Computed values

compound	case	functional	remark	result
single gas-phase pair of neutral Mg and K atoms	pair energy minus the sum of the isolated-atom energies, lowest state found	scalar-relativistic ωB97M-V	not checked against measurements	E$_{int}$ at R = 0.9 Å 101.6 eV; E$_{int}$ at R = 1 Å 73.22 eV; E$_{int}$ at R = 1.1 Å 51.95 eV; E$_{int}$ at R = 1.2 Å 36.51 eV; E$_{int}$ at R = 1.3 Å 25.73 eV; E$_{int}$ at R = 1.4 Å 18.39 eV
single gas-phase pair of neutral Ar and Tl atoms	pair energy minus the sum of the isolated-atom energies, lowest state found	scalar-relativistic r2SCAN	not checked against measurements	E$_{int}$ at R = 0.7 Å 695.1 eV; E$_{int}$ at R = 0.8 Å 421.5 eV; E$_{int}$ at R = 0.9 Å 264.9 eV